| crystal | space group | method | calculated band gap E_g [eV] | experiment |
|---|---|---|---|---|
| tetragonal Sr3Cd8Ge4 | I4/mmm | r2SCAN | 0.00 | - |
| orthorhombic Ce2CoTiS5 | Cmc2_1 | r2SCAN | 0.36 | - |
| orthorhombic Co5Ir | Amm2 | r2SCAN | 0.00 | - |
| trigonal Nb3SBrCl6 | P3m1 | HSE06 | 1.71 | - |
| tetragonal Ca8Zn3CoSi8O28 | P-4 | HSE06 | 4.45 | - |
| cubic TiFeCoGa | F-43m | r2SCAN | 0.09 | - |
| monoclinic Sr2Mg(OH)6 | P2_1/c | HSE06 | 6.39 | - |
| Sr3Ni6Sb4P2 | Immm | HSE06 | 0.00 | - |
| KNa3Cd4F12 | Im-3 | HSE06 | 5.36 | - |
| orthorhombic Cu4SBr3 | Pmn2_1 | HSE06 | 0.00 | - |
| monoclinic lanthanum oxycarbonate | C2/c | HSE06 | 5.47 | - |
| monoclinic Sn4SiSe6 | Cc | HSE06 | 1.53 | - |
| Rh2FeGe | I4/mmm | r2SCAN | 0.00 | - |
| orthorhombic Li2TlF5 | Cmcm | HSE06 | 4.84 | - |
| monoclinic InGaTiF6 | C2 | r²SCAN+U | 2.15 | - |
| monoclinic Ba2PbAsP | P2_1/m | r²SCAN+rVV10 | 0.44 | - |
| monoclinic In3AsS3 | Cm | HSE06 | 1.25 | - |
| monoclinic Ca5CoO6 | C2/m | HSE06 | 4.25 | - |
| monoclinic C6H2N3O7Tl | P2_1/c | r²SCAN+rVV10 | 2.07 | - |
| orthorhombic NiMn3Cl8 | C222 | HSE06 | 3.82 | - |
| triclinic K3ReO2(CN)4 | P-1 | r2SCAN | 2.84 | - |
| Yb2MgS4 | Fd-3m | HSE06 | 2.24 | band gap = 2.5 eV (cubic) |
| tetragonal Ca4ReN5 | I4 | HSE06 | 2.48 | - |
| tetragonal Zr2RuPtBi2 | I-42d | GW (G₀W₀@r²SCAN) | 0.96 | - |
| tetragonal Rb3Pa2S5Cl2 | I4/mmm | r²SCAN+rVV10 | 0.00 | - |
| Mg2PdAu4 | I4/mmm | HSE06 | 0.00 | - |
| KCeGeSe4 | P21 | HSE06 | 2.49 | - |
| CuMg2Cl6 | C2/m | r²SCAN+rVV10 | 0.28 | - |
| rhombohedral Mg3MnCl8 | R-3m | HSE06 | 5.41 | - |
| La3Ni2Ag2Si4 | Immm | r2SCAN | 0.00 | - |
| cubic NaBa4U3O12 | Im-3m | HSE06 | 3.82 | - |
| trigonal SrCa(OH)2Cl2 | P3m1 | HSE06 | 6.69 | - |